| formula | case | method | remark | result |
|---|---|---|---|---|
| amorphous InGaZnO₄ with a low mass density of 5.53 g cm⁻³ | In atom (bonded to 5 O; 3.87 Å from the defect) at interstitial H (charge -1; as H on metal; nearest metals Zn at 1.7 Å, In at 1.9 Å, Zn at 2.9 Å, In at 2.9 Å and In at 3.4 Å) | LAK on r²SCAN geometries | such values missed their lab check, which had only other elements; a learned potential made the glass; usually not the lowest form at this charge | quadrupole coupling constant C_Q of ¹¹⁵In 273 MHz |
| amorphous In-Ga-O with In:Ga = 3:1 | In atom (bonded to 6 O; 3.31 Å from the defect) at an O vacancy holding two H (charge +2; as one H on metal and a hydroxyl; the missing O was bonded to 3 In; nearest metals In at 1.8 Å, In at 2.2 Å, In at 2.3 Å, In at 3.7 Å and In at 3.7 Å) | HSE06 on r²SCAN geometries | such values missed their lab check, which had only other elements; a learned potential made the glass | quadrupole coupling constant C_Q of ¹¹⁵In 170 MHz |
| a-InGaZnO (In:Ga:Zn = 5:1:3) | In atom (bonded to 6 O at 2.07 to 2.31 Å), pristine, quenched model 1 | HSE06 on r²SCAN geometries | such values missed their lab check, which had only other elements; a learned potential made the glass | quadrupole coupling constant C_Q of ¹¹⁵In 227 MHz |
| a-InGaZnO (In:Ga:Zn = 2:1:2) | In atom (bonded to 5 O; 3.25 Å from the defect) at interstitial H (charge -1; as a hydroxyl; nearest metals Zn at 2.3 Å, Zn at 2.4 Å, In at 2.5 Å, In at 2.7 Å and In at 3.3 Å) | r²SCAN | such values missed their lab check, which had only other elements; a learned potential made the glass; metals trap two of the electrons, and in HSE06 such forms are almost never as stable as charge +1; includes a lasting rearrangement of the glass | quadrupole coupling constant C_Q of ¹¹⁵In -180 MHz; asymmetry parameter of the nuclear quadrupole interaction 0.81 |
| amorphous In-Zn oxide (In:Zn = 1:1) | In atom (bonded to 6 O; 3.91 Å from the defect) at an O vacancy holding two H (charge 0; as two H on metals; the missing O was bonded to 4 In; nearest metals In at 2.1 Å, In at 2.2 Å, In at 2.2 Å, In at 2.3 Å and Zn at 3.5 Å) | r²SCAN | such values missed their lab check, which had only other elements; a learned potential made the glass | quadrupole coupling constant C_Q of ¹¹⁵In 201 MHz; asymmetry parameter of the nuclear quadrupole interaction 0.55 |
| amorphous In-Ga-Zn oxide (In:Ga:Zn = 1:2:1) | In atom (neighbours O at 2.02, 2.05, 2.23, 2.29, 2.33 and 2.60 Å; nearest metal Ga at 3.24 Å; 2.66 Å from the defect) at interstitial H (charge +1; as a hydroxyl; nearest metals Ga at 2.5 Å, In at 2.7 Å, Zn at 2.7 Å, In at 2.9 Å and Ga at 2.9 Å) | r²SCAN | such values missed their lab check, which had only other elements; a learned potential made the glass | quadrupole coupling constant C_Q of ¹¹⁵In -402 MHz; asymmetry parameter of the nuclear quadrupole interaction 0.30 |
| a-InGaZnO (In:Ga:Zn = 2:1:1) | In atom (bonded to 6 O; 3.39 Å from the defect) at interstitial H (charge -1; as H on metal; nearest metals In at 1.8 Å, In at 1.9 Å, Ga at 2.8 Å, In at 3.4 Å and Ga at 3.5 Å) | HSE06 on r²SCAN geometries | such values missed their lab check, which had only other elements; a learned potential made the glass; usually not the lowest form at this charge | quadrupole coupling constant C_Q of ¹¹⁵In 231 MHz |
| amorphous In-Ga-Zn oxide (In:Ga:Zn = 3:1:2) | In atom (bonded to 6 O; to 5 O without the defect; 3.97 Å from the defect) at an O vacancy (charge +2; the missing O was bonded to 1 In, 2 Ga and 1 Zn; nearest metals Zn at 2.0 Å, In at 2.1 Å, Ga at 2.2 Å, Ga at 2.3 Å and In at 3.7 Å) | r²SCAN | such values missed their lab check, which had only other elements; a learned potential made the glass; includes a lasting rearrangement of the glass | quadrupole coupling constant C_Q of ¹¹⁵In -413 MHz; asymmetry parameter of the nuclear quadrupole interaction 0.26 |
| a-InGaZnO (In:Ga:Zn = 10:1:1) | In atom (bonded to 6 O; 3.76 Å from the defect) at interstitial H (charge -1; as H on metal; nearest metals In at 1.9 Å, In at 2.2 Å, In at 2.5 Å, In at 3.4 Å and In at 3.6 Å) | r²SCAN | such values missed their lab check, which had only other elements; a learned potential made the glass; usually not the lowest form at this charge; includes a lasting rearrangement of the glass | quadrupole coupling constant C_Q of ¹¹⁵In -145 MHz; asymmetry parameter of the nuclear quadrupole interaction 0.56 |
| amorphous In₂O₃ (a-In₂O₃) | In atom (bonded to 6 O; 3.54 Å from the defect) at interstitial H (charge +1; as a hydroxyl; nearest metals In at 2.6 Å, In at 2.6 Å, In at 2.6 Å, In at 3.1 Å and In at 3.5 Å) | LAK on r²SCAN geometries | such values missed their lab check, which had only other elements; a learned potential made the glass | quadrupole coupling constant C_Q of ¹¹⁵In 135 MHz |
| amorphous In-Ga-Zn oxide (In:Ga:Zn = 2:2:1) | In atom (with a share of the trapped electrons; neighbours O at 2.11, 2.21, 2.27 and 2.27 Å; nearest metal Ga at 2.58 Å; 4.55 Å from the defect) at interstitial H (charge -1; as a hydroxyl; nearest metals Zn at 2.4 Å, Ga at 2.5 Å, In at 2.5 Å, In at 3.0 Å and Ga at 3.2 Å) | r²SCAN | such values missed their lab check, which had only other elements; a learned potential made the glass; it may ionize in a larger cell; metals trap two of the electrons, and in HSE06 such forms are almost never as stable as charge +1 | quadrupole coupling constant C_Q of ¹¹⁵In -330 MHz; asymmetry parameter of the nuclear quadrupole interaction 0.49 |
| amorphous In-Ga-Zn oxide (In:Ga:Zn = 1:3:2) | In atom (bonded to 5 O; 3.31 Å from the defect) at an O vacancy holding two H (charge +2; as one H on metal and a hydroxyl; the missing O was bonded to 2 In, 1 Ga and 1 Zn; nearest metals Ga at 1.7 Å, In at 2.2 Å, Zn at 2.6 Å, In at 2.7 Å and Ga at 3.7 Å) | r²SCAN | such values missed their lab check, which had only other elements; a learned potential made the glass; the sign means little, as η is near 1 | quadrupole coupling constant C_Q of ¹¹⁵In 205 MHz; asymmetry parameter of the nuclear quadrupole interaction 0.97 |